Calculated properties

Formula & Space group & System & Functional & Remark & Result \\
\hline
Ir3Si & I4/mcm & Bi substituting for Ir (12-fold site), 1 in 24 & SCAN+rVV10 & - & electronic density of states near the Fermi level (within about 0.4 eV) 0.427 states/eV per atom \\
B2 CuPd & - & Cd-on-Cu substitution (CdCu), 1 out of 16 & PBEsol+SOC & doubtful & electronic density of states near the Fermi level (within about 0.4 eV) 0.878 states/eV per atom \\
MgCa$_{5}$ & P4/mmm, No. 123 & - & DFT-HSE06 & - & electronic density of states near the Fermi level (within about 0.4 eV) 0.829 states/eV per atom \\
W2NCl8 & P-1 & C substituting for N, 1 in 4 & HSE12s & - & electronic density of states near the Fermi level (within about 0.4 eV) 0.237 states/eV per atom \\
CrSi & P4/nmm & neutral Si vacancy, 32-atom cell & DFT-r2SCAN & - & electronic density of states near the Fermi level (within about 0.4 eV) 0.453 states/eV per atom \\
CuTaGe$_{2}$ & P4/nmm, No. 129 & - & BLYP & - & electronic density of states near the Fermi level (within about 0.4 eV) 0.267 states/eV per atom \\
Zr4C2AsSe & P-6m2 & - & DFT-HSE06 & - & electronic density of states near the Fermi level (within about 0.4 eV) 0.311 states/eV per atom \\
GaCu$_{2}$Mn & P4/mmm, No. 123 & - & DFT-r2SCAN & - & electronic density of states near the Fermi level (within about 0.4 eV) 0.363 states/eV per atom; maximum spin magnetic moment on a single atom 3.632 μB \\